According to DFT (r2SCAN), LaRh2In5 (Immm, No. 71) has a density of states at the Fermi level of 0.45 per eV per atom. At the DFT (r2SCAN) level, Sc3HfSi8 (Pmm2, No. 25) shows a density of states at the Fermi level of 0.29 per eV per atom. According to DFT (r2SCAN), Ni6GeSb (Pmm2, No. 25) has a density of states at the Fermi level of 0.63 per eV per atom. According to DFT (r2SCAN), Ba4Ag2Au (C2/m, No. 12) has a density of states at the Fermi level of 0.76 per eV per atom. According to r2SCAN+rVV10, Ba2TiAs3 (Cmcm) has a density of states at the Fermi level of 0.28 per eV per atom. At the DFT (r2SCAN) level, ordered Ba0.5Sr0.5Mg (Cm, No. 8) shows a density of states at the Fermi level of 0.79 per eV per atom. At the DFT (r2SCAN) level, ScRh2Sn (I4/mmm, No. 139) shows a density of states at the Fermi level of 0.30 per eV per atom. At the DFT (r2SCAN) level, Sc3ZnGa3Ge2 (P-62m, No. 189) shows a density of states at the Fermi level of 0.40 per eV per atom. According to DFT (r2SCAN), Zr5MoN6 (C2/m, No. 12) has a density of states at the Fermi level of 0.40 per eV per atom. At the DFT (r2SCAN) level, LaZrTaN3 (P21/m, No. 11) shows a density of states at the Fermi level of 0.29 per eV per atom. According to DFT (r2SCAN), Ti4WPd3 (P4/mmm, No. 123) has a density of states at the Fermi level of 0.83 per eV per atom. At the DFT (r2SCAN) level, Y3In5 (Cmcm, No. 63) shows a density of states at the Fermi level of 0.48 per eV per atom.